DFT results

K3AgHg2F9 in P-3m1, no. 164 by DFT-r2SCAN -> shortest Ag–F distance 2.19 Å, shortest Hg–F distance 2.25 Å, shortest K–F distance 2.98 Å
SrCoPdAl5 in Imm2, no. 44 by DFT-r2SCAN -> absorption cross section per particle volume (C_abs/V) for a small sphere immersed in water, 400 to 700 nm 18 μm²/μm³, absorption cross section per particle volume (C_abs/V) for a small sphere immersed in water, 700 to 1350 nm 6.5 μm²/μm³